transition-state theory on r2SCAN+rVV10 (no better than guessing on published processes) gives the initial uptake of MoOF4 after the inhibitor aniline (100 Pa; a full layer wherever it stays) on bare Mo(110) versus amorphous SiO2 with 4.1 OH per nm² (precursor at 10 Pa) (remark: this method missed its lab check on sticking probabilities; first steps on ideal surfaces, not a film's selectivity; one patch of a glass that a learned potential made; the limits are for a further step that takes 1 s or no time; the slab has a lower form; this approach missed its lab check on selectivity) a lower bound on the orders of magnitude by which uptake is faster on Mo(110) than on SiO2 at 400 °C of -4.7, a lower bound on the orders of magnitude by which uptake is faster on Mo(110) than on SiO2 at 550 °C of -3.8, an orders of magnitude by which uptake on Mo(110) is faster than on SiO2 at 400 °C, upper limit of 0.5 and an orders of magnitude by which uptake on Mo(110) is faster than on SiO2 at 550 °C, upper limit of 0.6.